With scalar-relativistic r²SCAN, we obtain for the Be + Sr system (two neutral atoms in free space) (most stable electronic state found within the spin-unrestricted approach) a spin-squared expectation value ⟨S²⟩ at 0.1 Å of 6.00, a spin-squared expectation value ⟨S²⟩ at 0.125 Å of 6.00, a spin-squared expectation value ⟨S²⟩ at 0.15 Å of 6.00, a spin-squared expectation value ⟨S²⟩ at 0.2 Å of 6.00, a spin-squared expectation value ⟨S²⟩ at 0.25 Å of 6.00 and a spin-squared expectation value ⟨S²⟩ at 0.3 Å of 6.01. Calculations on the He + Ni system (two neutral atoms in free space) (most stable electronic state found within the spin-unrestricted approach) with scalar-relativistic r²SCAN yield a spin-squared expectation value ⟨S²⟩ at 1.2 Å of 0.16, a spin-squared expectation value ⟨S²⟩ at 1.3 Å of 0.47, a spin-squared expectation value ⟨S²⟩ at 1.4 Å of 0.66, a spin-squared expectation value ⟨S²⟩ at 1.5 Å of 2.01, a spin-squared expectation value ⟨S²⟩ at 1.6 Å of 2.01 and a spin-squared expectation value ⟨S²⟩ at 1.8 Å of 2.01. With scalar-relativistic r²SCAN, we obtain for the Ni + Ru system (two neutral atoms in free space) (most stable electronic state found within the spin-unrestricted approach) a spin-squared expectation value ⟨S²⟩ at 0.3 Å of 2.01, a spin-squared expectation value ⟨S²⟩ at 0.35 Å of 2.01, a spin-squared expectation value ⟨S²⟩ at 0.4 Å of 2.01, a spin-squared expectation value ⟨S²⟩ at 0.45 Å of 2.01, a spin-squared expectation value ⟨S²⟩ at 0.5 Å of 2.01 and a spin-squared expectation value ⟨S²⟩ at 0.6 Å of 2.03. Calculations on the Ru + I system (two neutral atoms in free space) (most stable electronic state found within the spin-unrestricted approach) with scalar-relativistic r²SCAN yield a spin-squared expectation value ⟨S²⟩ at 0.35 Å of 3.77, a spin-squared expectation value ⟨S²⟩ at 0.4 Å of 3.76, a spin-squared expectation value ⟨S²⟩ at 0.45 Å of 3.76, a spin-squared expectation value ⟨S²⟩ at 0.5 Å of 1.75, a spin-squared expectation value ⟨S²⟩ at 0.6 Å of 0.75 and a spin-squared expectation value ⟨S²⟩ at 0.7 Å of 3.77. With scalar-relativistic r²SCAN, we obtain for the Cl + As system (two neutral atoms in free space) (most stable electronic state found within the spin-unrestricted approach) a spin-squared expectation value ⟨S²⟩ at 0.2 Å of 6.01, a spin-squared expectation value ⟨S²⟩ at 0.25 Å of 2.00, a spin-squared expectation value ⟨S²⟩ at 0.3 Å of 2.00, a spin-squared expectation value ⟨S²⟩ at 0.35 Å of 0.00, a spin-squared expectation value ⟨S²⟩ at 0.4 Å of 2.02 and a spin-squared expectation value ⟨S²⟩ at 0.45 Å of 6.01. Calculations on an isolated pair of neutral Ni and Nb atoms (lowest electronic state found, spin-unrestricted) with scalar-relativistic r²SCAN yield a spin-squared expectation value ⟨S²⟩ at 2 Å of 3.93. With scalar-relativistic r²SCAN, we obtain for the H + B system (two neutral atoms in free space) (most stable electronic state found within the spin-unrestricted approach) a spin-squared expectation value ⟨S²⟩ at 0.25 Å of 0.00, a spin-squared expectation value ⟨S²⟩ at 0.3 Å of 0.00, a spin-squared expectation value ⟨S²⟩ at 0.35 Å of 0.00, a spin-squared expectation value ⟨S²⟩ at 0.4 Å of 0.00, a spin-squared expectation value ⟨S²⟩ at 0.45 Å of 0.00 and a spin-squared expectation value ⟨S²⟩ at 0.5 Å of 0.00. Calculations on the Cr + As system (two neutral atoms in free space) (most stable electronic state found within the spin-unrestricted approach) with scalar-relativistic r²SCAN yield a spin-squared expectation value ⟨S²⟩ at 0.25 Å of 0.75, a spin-squared expectation value ⟨S²⟩ at 0.3 Å of 0.75, a spin-squared expectation value ⟨S²⟩ at 0.35 Å of 0.75, a spin-squared expectation value ⟨S²⟩ at 0.4 Å of 0.76, a spin-squared expectation value ⟨S²⟩ at 0.45 Å of 0.76 and a spin-squared expectation value ⟨S²⟩ at 0.5 Å of 0.76.